Computed values

* an O dangling bond (backed by one Si) with added H near the interface of SiO2 on Si0.75Ge0.25(110) strained to Si, 5.8 Å into the amorphous SiO2 from interface 1: HSE06 (remark: one site in one model; shallow levels aren't counted; a lower structure may be missing) charge state with the lowest formation energy at every Fermi level in the Si0.75Ge0.25 gap 0.00 e
* Si dangling bond (backed by two Ge and one O) with Sb in place of the Si near the interface of HfO2/SiO2 on Si0.75Ge0.25(001) strained to Si, 0.4 Å into the Si0.75Ge0.25 from interface 4, the lower (001) face of Si0.75Ge0.25 against SiO2: r2SCAN (remark: one site in one model; shallow levels aren't counted) charge state with the lowest formation energy at every Fermi level in the Si0.75Ge0.25 gap 0.00 e